Calculated properties

crystal & case & method & remark & lg(k/s⁻¹) at 200 °C & lg(k/s⁻¹) at 300 °C & lg(k/s⁻¹) at 400 °C \\
\hline
outward diffusion of H at the Si-terminated MnP-type RhSi(011) surface & axes b < a < c, the most weakly bound atom of an adsorbed layer of 10.1 H atoms/nm² (8 per cell), with the others left on the surface, from its most stable site up to 2.15 Å deep to that on the surface, no tunneling & rev-vdW-DF2 + harmonic transition-state theory & not checked against measurements & 11.2 & 11.5 & 11.8 \\
O migration (inward) at ScSi(010) (Sc termination) & axes c < a < b, the most weakly bound atom of an adsorbed layer of 5.2 O atoms/nm² (3 per cell), with the others left on the surface, from its most stable site on the surface to that up to 2.15 Å deep & BEEF-vdW + harmonic transition-state theory on rescaled rev-vdW-DF2 geometries and vibrations & not checked against measurements & 1.2 & 3.3 & 4.7 \\